Ag incorporated on the Hf sublattice in monoclinic HfO2 (net magnetization 1 μB (q = 0), 0 μB (q = -1)) was studied in HISS (remark: one charge is never the lowest (negative U); such barriers missed their lab check, and real ones can be far lower), where its Marcus capture barrier (electron capture at charge 0) equals 1.96 eV.
Within DFT (r2SCAN), Ir in an interstitial position in β-Si3N4 (P63/m) (net magnetization 2 μB (q = +1), 1 μB (q = 0)) (remark: such barriers missed their lab check, and real ones can be far lower) is found to have a Marcus capture barrier (hole capture at charge 0) of 0.24 eV.
Within hybrid DFT (HSE06), H in an interstitial position next to a substitutional Pt dopant in c-Si (net magnetization 1 μB (q = 0), 0 μB (q = -1)) (remark: the spin is unsure; the carrier changes its orbital on the way; such barriers missed their lab check, and real ones can be far lower) is found to have a Marcus capture barrier (hole capture at charge -1) of 0.51 eV.
Fe in an interstitial position in quartz (SiO2) (P3221) (net spin moment: 3 μB for charge +1, 4 μB for charge 0, metastable defect configuration for charge +1) was studied in DD-r2SCAN (remark: the carrier changes its orbital on the way; one vibration describes it poorly; from an extrapolated curve; such barriers missed their lab check, and real ones can be far lower), where its Marcus capture barrier (electron capture at charge +1) equals 0.02 eV and its Marcus capture barrier (hole capture at charge 0) equals 1.61 eV.